Calculations on the gas-phase dissociative ionization e⁻ + SiCl2(OEt) → SiCl2 + OEt⁺ (rearranged) + 2 e⁻ with PBE0-D3(BJ)//ωB97X-D3(BJ) (remark: not checked against measurements) yield a 0 K thermochemical limit for the reaction of 9.40 eV.
With PBE0-D3(BJ)//ωB97X-D3(BJ), we obtain for the gas-phase dissociative electron attachment e⁻ + Sn(acac) → Sn⁻ + acac (acac: acetylacetonato) (remark: not checked against measurements) a 0 K thermochemical limit for the reaction of 2.29 eV.